RPBE gives ZrNi₂Si₂ (I4/mmm) (remark: not checked against measurements) a spin-summed Fermi surface area of 30.8 Å⁻², a v_F (Fermi-surface average) of 5.17 ×10⁵ m/s and a g(E_F), electronic density of states per atom at the Fermi level of 0.567 states/(eV atom).
TASK predicts that L12 ScRh₃ (remark: not checked against measurements) has a spin-summed Fermi surface area of 38.6 Å⁻², a v_F (Fermi-surface average) of 5.88 ×10⁵ m/s and a g(E_F), electronic density of states per atom at the Fermi level of 0.787 states/(eV atom).
DFT (r2SCAN) predicts that Ta₂N (P-3m1) (remark: not checked against measurements) has a spin-summed Fermi surface area of 31.6 Å⁻², a v_F (Fermi-surface average) of 7.94 ×10⁵ m/s and a g(E_F), electronic density of states per atom at the Fermi level of 0.374 states/(eV atom).
RPBE gives Os₂Al₃ (I4/mmm) (remark: not checked against measurements) a spin-summed Fermi surface area of 19.2 Å⁻², a v_F (Fermi-surface average) of 5.76 ×10⁵ m/s and a g(E_F), electronic density of states per atom at the Fermi level of 0.348 states/(eV atom).
DFT-PBEsol predicts that hcp Pb (P63/mmc) (remark: not checked against measurements; the lattice has imaginary phonons at 295 K in one or more functionals) has a spin-summed Fermi surface area of 36.8 Å⁻², a v_F (Fermi-surface average) of 13.5 ×10⁵ m/s and a g(E_F), electronic density of states per atom at the Fermi level of 0.530 states/(eV atom).
LAK predicts that NiBe (Pm-3m) (remark: not checked against measurements; the lattice has imaginary phonons at 295 K in one or more functionals) has a spin-summed Fermi surface area of 35.4 Å⁻², a v_F (Fermi-surface average) of 6.92 ×10⁵ m/s and a g(E_F), electronic density of states per atom at the Fermi level of 0.482 states/(eV atom).
TASK gives Ni2Si (Pnma) (remark: not checked against measurements) a spin-summed Fermi surface area of 27.0 Å⁻², a v_F (Fermi-surface average) of 4.83 ×10⁵ m/s and a g(E_F), electronic density of states per atom at the Fermi level of 0.476 states/(eV atom).
RPBE gives VRh₃ (Pm-3m) (remark: not checked against measurements) a spin-summed Fermi surface area of 32.7 Å⁻², a v_F (Fermi-surface average) of 5.48 ×10⁵ m/s and a g(E_F), electronic density of states per atom at the Fermi level of 0.604 states/(eV atom).
r2SCAN + spin-orbit coupling predicts that CrB-type YSi (Cmcm) (remark: not checked against measurements) has a spin-summed Fermi surface area of 17.2 Å⁻², a v_F (Fermi-surface average) of 5.20 ×10⁵ m/s and a g(E_F), electronic density of states per atom at the Fermi level of 0.476 states/(eV atom).
RPBE predicts that Al8Mo3 (C2/m) (remark: not checked against measurements; it has a gap in HSE06, so may be no metal) has a spin-summed Fermi surface area of 0.699 Å⁻², a v_F (Fermi-surface average) of 2.27 ×10⁵ m/s and a g(E_F), electronic density of states per atom at the Fermi level of 0.0373 states/(eV atom).
DFT-PBEsol gives cubic ZrN (remark: not checked against measurements) a spin-summed Fermi surface area of 46.4 Å⁻², a v_F (Fermi-surface average) of 10.7 ×10⁵ m/s and a g(E_F), electronic density of states per atom at the Fermi level of 0.325 states/(eV atom).
LAK predicts that 6R-CaSi₂ (R-3m) (remark: not checked against measurements) has a spin-summed Fermi surface area of 5.86 Å⁻², a v_F (Fermi-surface average) of 6.20 ×10⁵ m/s and a g(E_F), electronic density of states per atom at the Fermi level of 0.139 states/(eV atom).
r2SCAN + spin-orbit coupling predicts that orthorhombic Cu₃Ge (with the a axis shorter than b) (remark: not checked against measurements) has a spin-summed Fermi surface area of 32.0 Å⁻², a v_F (Fermi-surface average) of 9.68 ×10⁵ m/s and a g(E_F), electronic density of states per atom at the Fermi level of 0.263 states/(eV atom).
LAK predicts that tetragonal W₅Si₃ (remark: not checked against measurements) has a spin-summed Fermi surface area of 19.3 Å⁻², a v_F (Fermi-surface average) of 4.48 ×10⁵ m/s and a g(E_F), electronic density of states per atom at the Fermi level of 0.428 states/(eV atom).
TASK predicts that L12 VIr₃ (remark: not checked against measurements) has a spin-summed Fermi surface area of 28.6 Å⁻², a v_F (Fermi-surface average) of 7.18 ×10⁵ m/s and a g(E_F), electronic density of states per atom at the Fermi level of 0.403 states/(eV atom).
LAK gives Cu₂As (P4/nmm) (remark: not checked against measurements) a spin-summed Fermi surface area of 29.0 Å⁻², a v_F (Fermi-surface average) of 8.43 ×10⁵ m/s and a g(E_F), electronic density of states per atom at the Fermi level of 0.313 states/(eV atom).